Calculated properties

HSE (33% exact exchange) defect energies in mass action run on Na-doped SnS (10^19.55 cm⁻³) grown at 500 °C with an anion share of 1 (remark: in holes, at the solubility limit) finished: log₁₀(doping limit/cm⁻³) = 19.78
VASP (PBEsol with hybrid band edges) run on Ga-doped GeSi (5% Si, [Ga] = 10^20.11 cm⁻³) grown at 650 °C finished: log10 of the hole concentration in cm⁻³ = 20.11, log10 of the compensating charge concentration in cm⁻³ = 13.49, supersaturation of the dopant = -0.169 eV